Calculated properties

crystal  space group  case  functional  remark  result
polar orthorhombic (Pca21) ZrO2 with Sc on 12.5% of the cation sites and compensating vacancies on 3.12% of the O sites  -  (111) film at 0% biaxial strain, one quasi-random Zr28Sc4O62 cell  PBEsol  not checked against measurements; the polar phase is strongly distorted  lattice parameter a 5.219 Å; lattice parameter b 5.053 Å; c-axis lattice parameter 5.096 Å
aluminum nitride  -  Vac_N-S_N associate, lowest-energy configuration for each charge state  DD-r2SCAN  not checked against measurements  lowest diagonal component of the elastic dipole tensor in its principal axes, for charge state +1 and a Fermi level at the valence band edge (positive if it swells the crystal) 9.2 eV; middle eigenvalue of the elastic dipole tensor, charge state +1, EF at the valence band maximum (positive for lattice expansion) 15.0 eV; P_max(q = +1, EF = E_VBM), largest eigenvalue of the elastic dipole tensor (positive = expansion) 23.8 eV
sapphire (aluminum oxide)  -  Fe_i defect, neutral defect with 2 unpaired electrons  PBEsol  -  minimum principal value of the onsite force-constant tensor Φii of the iron atom 6.3 eV/Å²; on-site force constant of Fe along the intermediate principal axis 6.3 eV/Å²; largest eigenvalue of the on-site force-constant matrix of Fe 23.8 eV/Å²
CuCl(110)  -  reaction Cu* + Cl* + CH3CN(g) → Cu vacancy + CuCl(CH3CN)(g) at a top Cu atom (originally bonded to 3 Cl), cell area 1.60 nm²  RPBE//r2SCAN+rVV10  not checked against measurements; the whole slab distorted, so it may not be the real surface  energy change of the overall reaction per etched atom -0.15 eV
a 6-layer stack of MoS2 in AbA BcB CaC AbA CaC AbA stacking  -  sites lettered from the bottom, anions in capitals  optB86b-vdW  not checked against measurements  a (constrained to the monolayer lattice constant aML) 3.161 Å; potential step (top vacuum minus bottom vacuum) -178.1 mV; vertical 2D polarization (up is positive) -1.577 pC/m
rhombohedral InGaZnO4 (R3m) with Ta substituting for 11.1% of the Zn (1.4×10²¹ dopants per cm³)  -  periodically doped crystal, Ga and Zn segregated by layer, neutral dopants in a Cs configuration, cell held at the pristine r2SCAN size and shape, no spin-orbit interaction  r2SCAN  not checked against measurements; another form is close in energy, and other methods may prefer it  mean energy of the second-lowest majority-spin Ta d level in the conduction band above the valence band edge 4.43 eV; second-lowest majority-spin Ta d conduction-band level bottom above the VBM 4.09 eV; upper edge of the second-lowest majority-spin Ta d resonance in the conduction band relative to the VBM 4.75 eV; occupation of the second-lowest majority-spin Ta d level in the CB 0.0 %; share on Ta of the second-lowest majority-spin Ta d level in the conduction band 52 %
cyclo[CH2CH2CH2CH2CH2](ads) on Mo5Si3(110), Si-terminated  -  -  RPBE//rev-vdW-DF2  the same calculation in rev-vdW-DF2 missed its lab check  adsorption energy ΔE_ads (exothermic negative) 0.26 eV; formation energy referenced to gas-phase CH4 and H2 4.36 eV
zinc-blende SiGe  F-43m  Ta on Si's site, an ordered alloy, charge 0, spin 1/2, about D2d symmetry, nucleus: Si with 4 Ge at 2.39 to 2.41 Å, 3.97 Å from the atom with the most spin, mean of 8 alike  HSE06  the isotropic part lacks core polarization  ²⁹Si isotropic hyperfine coupling constant -31.9 MHz; axial component b of the ²⁹Si hyperfine tensor (A∥ = a + 2b) -1.24 MHz
α-cristobalite SiO2(101) with single silanols (one OH per surface Si) at 4.9 per nm²  -  reaction O-SiH2(NEt2)* + OH → O-SiH(NEt2)(OH)* + H (ligand's substitution by a radical; following O-H* + SiH2(NEt2)2 → O-SiH2(NEt2)* + HNEt2; the grafted Si is bonded to one O of the surface), surface supercell of 1.63 nm²  HSE06-D3(BJ)//r2SCAN+rVV10  not checked against measurements; includes a rearrangement after desorption  desorption energy E_des (gaseous product) -0.28 eV
the reaction Co(tmeda)Cl2* + Si* → Co(tmeda)Cl* + SiCl* on Co(0001)  -  tmeda: tetramethylethylenediamine  RPBE//rev-vdW-DF2  this method puts whole depositions too far uphill; a bond is so stretched that an adsorbate may be little more than its pieces; a pose with a barely broken bond is lower  ΔrE for separately adsorbed species -0.33 eV
the reaction HCOOH* → COOH* + H* on Ir(111) precovered with 3.9 CO per nm²  -  1.03 nm² cell  RPBE//rev-vdW-DF2  any barrier to entering the layer is left out  ETS relative to the gas-phase reactant 1.11 eV
CH3C(CH2)2NH2* → CH3C(CH)(CH2)NH2* + H* on Pt(111)  -  -  optB88-vdW//rev-vdW-DF2  not checked against measurements  ΔrE for separately adsorbed species 0.76 eV
elementary step Ru(cyclo[CCHCHCHCHCH])(ads) → Ru(ads) + cyclo[CCHCHCHCHCH](ads) on the Ru(10-15) surface  -  -  harmonic transition-state theory on r2SCAN+rVV10//rev-vdW-DF2  the same calculation in rev-vdW-DF2 missed its lab check on barriers; an adsorbate's ring lies on the surface, and has nearly left its metal; no saddle, and the path may rise further  base-10 logarithm of the forward reaction rate constant in s⁻¹ at 200 °C 8.8; base-10 logarithm of the forward reaction rate constant in s⁻¹ at 300 °C 9.4; base-10 logarithm of the forward reaction rate constant in s⁻¹ at 400 °C 9.9
bare β-Si3N4(10-10)  -  surface N atom (bonded to 3 Si; 2.0 Å below the adsorbate-free surface's top heavy atom; N-Si 1.75 to 1.77 Å) beside intact adsorbed aniline, coverage 0.76 per nm²  PBEsol ΔSCF on r2SCAN+rVV10 geometries  its lab check passed, but had no case like this; at best metastable, as a reacted form is lower; a bond of the surface opens  N 1s core-level binding energy (CLBE, from the surface's pre-adsorption vacuum level, aligned to one measured peak) 403.48 eV; N 1s BE shift from the substrate signal -0.18 eV
TiN/o-ZrO2/TiN stack in short circuit ((001)-oriented Pca2_1 film, Ti-terminated (111) electrodes)  -  8 cation planes thick, rock-salt TiN strained to fit the film, abrupt single-domain model, polarization counted from cubic fluorite, with 1/2 O added and 1/2 H added for each outermost cation at its top interface  LDA on r2SCAN+rVV10 geometries  not checked against measurements; a band edge is near the Fermi level in r2SCAN+rVV10, so carriers may spill into the film; electrons in the film probably pin an interface's barrier  average electron barrier of the two contacts, poled up minus poled down 0.19 eV
4H-SiC(0001), with one OH on each top Si atom  -  band of the O-H stretch of hydrogen-bonded OH bonded to Hf and Si (the higher in wavenumber of 2 such; one mode per cell) at the reacting site after the step O-H* + Hf(NMe2)4 → O-Hf(NMe2)3* + HNMe2, 1.0 nm² cell  r2SCAN+rVV10  not checked against measurements; an idealized termination; the product may have lower forms  surface-normal component of the infrared intensity per cell 4.1 km/mol